crystal & space group & case & method & remark & result \\
\hline
a-Ta2O5 functionalized with OH at 4.7 groups/nm² & - & C atom (bonded to 3 H and C) of intact adsorbed acetic acid, areal coverage of 0.79 per square nanometer & HSE06 ΔSCF on r2SCAN+rVV10 geometries & its lab check passed, but had no case like this; one small patch, and a learned potential made the glass; the surface is metastable, as it has a lower form; at best metastable, as a reacted form is lower & C 1s binding energy (referenced to the vacuum level of the adsorbate-free surface, calibrated to one measured line) 290.57 eV \\
a free-standing (001) film of 3 cation layers cut from polar orthorhombic (Pca21) HfO2 & - & polar axis c, with 1 × (OH⁻ added on the positive face and H⁺ added on the negative face) per 26 Å² cell & LDA on r2SCAN+rVV10 geometries & not checked against measurements; the bare film is only metastable & E_ads per charge pair put on the faces of the bare film by taking up H2O (negative if favourable) -3.909 eV \\
aqueous-phase conversion of [Fe(H2O)6]³⁺ to [Fe(C9H6NO)(H2O)4]²⁺ by uptake of C9H6NO⁻ and loss of 2 H2O & - & ligand, in any protonation state: 8-hydroxyquinolinate & ωB97M-V/SMD//B3LYP-D4 with 12 explicit outer waters & this method missed its lab check; the method's mean absolute error on like measurements is 2.5 log units; a ligand is largely a radical, so the oxidation state is only formal & log10 K_assoc at T = 25 °C 12.8; ΔrG⦵(25 °C) -73.2 kJ mol⁻¹ \\
reaction Pt(CH3)3(Cp)* → Pt(CH2)(CH3)2(Cp)* + H* on Pt(111) & - & - & RPBE//rev-vdW-DF2 & the reactant is unbound in this method, so this means little & activation energy from the adsorbed reactant 0.78 eV \\
As-doped γ-InSe (space group R3m), 3.12% As on the Se sublattice, 5.3×10²⁰ cm⁻³ & - & 3D bulk layered phase, charge-neutral ordered dopants, site bonded to 3 In, lower half of its layer along z, undoped r2SCAN+rVV10 cell, 3m dopant site, no spin-orbit & HSE06 on r2SCAN+rVV10 geometries & not checked against measurements; another form is close in energy, and other methods may prefer it & Fermi level depth below the valence band maximum (undoped host, rigid-band approximation, same hole concentration) 0.320 eV; DOS(EF) of the pristine host under equivalent rigid-band hole doping 2.8e+21 per eV per cm³ \\
Si3N4 layer on the (001) surface of silicon & - & N atom (bonded to 1 H at 1.01 Å and 2 Si at 1.72 to 1.73 Å; bonded to the added H; 0.4 Å into the amorphous Si3N4 from the interface) at interstitial H (charge 0; spin moment 1 μB; 0.3 Å into the Si from the interface) in a stack & HSE06 ΔSCF & atoms' shifts narrowly missed their lab check; one small model of the interface; the mean of any spin-split line; the H stays a proton, with its electrons on the stack's own atoms & XPS binding-energy shift of N 1s from the same atom's defect-free value 0.20 eV \\
reaction MoH2Cp2* + O* → MoH2(Cp)* + cyclo[CH(O)CHCHCHCH]* on Mo(110) & - & - & harmonic transition-state theory on RPBE//rev-vdW-DF2 & an adsorbate's ring lies on the surface, and has nearly left its metal & 200 °C forward rate constant per site at unit coverages, log10(k/s⁻¹) -13.8; 300 °C forward rate constant per site at unit coverages, log10(k/s⁻¹) -9.1; 400 °C forward rate constant per site at unit coverages, log10(k/s⁻¹) -5.8 \\
adsorbate-free Ru(0001) & - & band of the antisymmetric Ru-C stretch of C bonded to two C and four Ru (mixed with the antisymmetric Ru-C stretch of CH bonded to two C and two Ru; one mode per cell) at the reacting site after the step RuCp2 → C10H9Ru* + H* (RuCp2 dissociates at a C-H bond of a ring), lateral cell size 1.0 nm² & r2SCAN+rVV10 & the product may have lower forms & mean bond distance of the stretching bonds 2.214 Å; Cartesian force constant of the bonded pair projected onto the bond axis 5.2 eV/Å²; relative contribution of the named vibration to the band 33 % \\
wurtzite AlN & P63mc & Mn on Al's site, net spin 2 μB at charge +2 and 3 μB at charge +1 & HISS & such barriers missed their lab check, and real ones can be far lower & classical hole-capture energy barrier from the crossing of the configuration-coordinate curves, initial charge +1 0.00 eV; Marcus barrier for hole capture in charge state +1 0.00 eV \\
HfZrO4 & Pc & W on Hf's site next to a vacancy of O, polar orthorhombic phase, Hf and Zr in alternate (001) planes, charge +3, spin 1/2, on the O site with 2 Hf and 2 Zr at a mean 2.19 Å, about C1 symmetry, nucleus: O with 1 W at 1.95 Å, 2 Zr at 2.12 to 2.32 Å and 1 Hf at 2.64 Å, 1.95 Å from the atom with the most spin & r2SCAN on HSE06 geometries & in a test radical the isotropic part was over 25% off the all-electron value & ¹⁷O Fermi contact term -4.23 MHz; A_dip(¹⁷O) (A∥ = A_iso + 2A_dip) -7.35 MHz \\
Si_Ti at the coincidence-site interface between C54 TiSi2(001) and TiN(111) terminated by N & - & most stable site, one antisite atom per 1.38 nm², matched at 7:19 surface cells, rotated by 4.2°, TiN strained by -3.1% and -3.6%, with a the shortest axis and c the longest & r²SCAN & an idealized interface, with no sites tried inside the TiN & shortest Si-N interatomic distance around the antisite 1.79 Å; nearest-neighbour Si-Si distance of the antisite atom 2.41 Å; Bader charge on the Si antisite atom 2.12 e; volume of the Voronoi polyhedron around the Si antisite atom 11.2 Å3 \\
surface step NH* + O* → OH* + N* over Al-terminated NiAl(100) & - & - & r2SCAN+rVV10//rev-vdW-DF2 & not checked against measurements & ΔEr (each adsorbed species calculated separately) 0.00 eV \\
elementary step SiH3Cl* → SiH3* + Cl* on the Si-terminated (10-12) surface of TaSi2 at a preadsorbed Si coverage of 11.8 nm⁻² & - & simulation cell of 1.53 nm² in the surface plane & r2SCAN+rVV10//rev-vdW-DF2 & not checked against measurements & ΔEr (each adsorbed species calculated separately) -1.31 eV \\
monoclinic ZrO2 & P21/c, No. 14 & defect pair of a F dopant on an O site and interstitial F, charge +1, spin 1/2, on the O site with 3 Zr at a mean 2.09 Å, about C1 symmetry, nucleus: F with 1 O at 2.09 Å, 3 Zr at 2.18 to 2.63 Å and 1 F at 2.24 Å, part of the defect, 2.09 Å from the atom with the most spin & HSE06 & in a test radical the isotropic part was over 25% off the all-electron value & isotropic ¹⁹F hyperfine coupling constant 275 MHz; ¹⁹F dipolar hyperfine coupling T (A∥ = A_iso + 2T) 258 MHz \\
Si(100)-(2×1), with one Br on each dimer atom & - & one impact of a neutral 25 eV Xe atom, incident along the normal, aimed at a point 0.1 Å from the highest Si atom, on a line that passes 0.77 Å from Br 2.1 Å above the top and 0.10 Å from Si at the top, slab at 0 K, depths below the host's highest atom, negative above it & r2SCAN molecular dynamics & one trajectory, not a mean & kinetic energy of the target slab 66.7 fs into the simulation 16.70 eV; kinetic energy of the target slab 94.6 fs into the simulation 16.57 eV; kinetic energy of the target slab 219.3 fs into the simulation 8.67 eV; kinetic energy of the target slab 345.3 fs into the simulation 6.65 eV; kinetic energy of the target slab 513.3 fs into the simulation 4.72 eV; kinetic energy of the target slab 633.3 fs into the simulation 4.27 eV \\
substrate-free TiO2 film (tetragonal rutile, P42/mnm) with (110) orientation and 6 layers of cations & - & 2×1, bare, 2 Lu for Ti and 1 O vacancy per cell (38 Å²), dopants in the cation layer just beneath the outermost one & r2SCAN+rVV10 & not checked against measurements & mean CN_eff(Lu) 6.65; avg. bond length (Lu) 2.247 Å; average Bader charge on the lutetium atoms 2.13 e; Lu–Lu nearest-neighbour separation 4.00 Å; distance from the O vacancy to the nearest Lu atom 1.11 Å; average change in host bond vectors far from the dopant sites 0.02 Å \\
the gas-phase dissociation Cu(MeCp)2 → Cu(MeCp) + MeCp & - & - & ωB97M-V//ωB97X-D3(BJ) & not checked against measurements & energy required to break the bond at T = 0 K 1.97 eV \\
conversion of surface-bound NiCl2 and BH2 into surface-bound NiCl and BH2Cl on Ni(111) & - & - & RPBE//rev-vdW-DF2 & this method puts whole depositions too far uphill & ΔEr (each adsorbed species calculated separately) 0.38 eV \\
adsorbate-free Ag(111) & - & surface Ag atom (bonded to 9 Ag, and to Cl of the adsorbate; level with the adsorbate-free surface's top heavy atom; one of 7 alike) beside the adsorbed product of the step MoCl5 → MoCl4* + Cl*, areal coverage of 0.87 per square nanometer & r2SCAN+rVV10 & may be in another magnetic state; the product may have lower forms & smallest bond length d(Ag–Ag) 2.82 Å; maximum bond distance r_max(Ag–Ag) 3.02 Å; bond length between surface Ag and adsorbate Cl 2.60 Å \\
the reaction CHCHCH* → C2H2* + CH* on Al/Cu-terminated η2-CuAl(001) (axes b < c < a) & - & - & rev-vdW-DF2 & the surface itself rearranges & d(C–C) at the saddle point for the bond being cleaved 2.04 Å; modulus of the imaginary harmonic frequency of the transition structure on a rigid slab 426 cm⁻¹; net Bader charge of the adsorbate at the transition state -2.77 e; zero-point energy correction to the forward activation energy -0.09 eV \\
wurtzite-type ZnO containing Sn at 2.08% of cation sites and charge-balancing cation vacancies at 2.08% of cation sites & - & stress-free, one Zn46SnO48 SQS, homogeneous ferroelectric reversal along the path through the layered-hexagonal nonpolar reference & PBEsol & not checked against measurements & polarization reversal barrier 91.2 meV per formula unit; energy of the polarization-reversed state with respect to the starting state, for a fixed dopant arrangement 0.0 meV per formula unit; Psp (half the switching charge along c) 81.2 μC/cm2 \\
amorphous MgSiO3 & - & reaction Si-O + HCl → Si-Cl + H-O of one molecule with one Si-O bond, at one 1.6 Å bond picked as typical, with the attacked Si bonded to 4 O, and the leaving O to 1 Si and 2 Mg at angles of 103° and 137° to the bond, in the product & r2SCAN+rVV10 & a learned potential made the glass; other bonds change too; the molecule splits at another bond first & d(Si–O) between the attacked and leaving atoms 4.44 Å; d(Si–Cl) between the attacked atom and the Cl from the molecule 2.06 Å; Cl(molecule)–H(transferred) distance 6.00 Å; interatomic distance between the departing O and the migrating H 0.97 Å \\
amorphous Ga-Zn-O with Ga:Zn = 1:1 & - & Zn atom (bonded to 4 O and 1 H; to 4 O without the defect; 2.11 Å from the defect) at interstitial H (charge -1; as H on metal; nearest metals Ga at 1.5 Å, Zn at 2.1 Å, Ga at 2.7 Å, Zn at 2.9 Å and Ga at 3.1 Å) & HSE06 on r2SCAN geometries & such values missed their lab check; a learned potential made the glass; usually not the lowest form at this charge; includes a lasting rearrangement of the glass & C_Q(⁶⁷Zn) -24.6 MHz \\
magnesium at a Σ5 (001) twist grain boundary in face-centered cubic iridium & - & replacing Ir, 1.35 solute atoms per nm² & r2SCAN + Landauer transport & this method missed its lab check on pure metals' clean boundaries; may not be converged & ΔγGB (specific resistance change from the clean GB) 0.097 fΩ m²; RA product 0.701 fΩ m²; 1 − T̄ (T̄ = mean electron transmission probability) 58.7 %; Landauer–Büttiker conductance per unit area 0.8372 ×10¹⁵ S/m² \\